Q: What does DD-RSH-CAM give for YSF [P-6m2]?
A: The calculated smallest direct gap is 3.223 eV.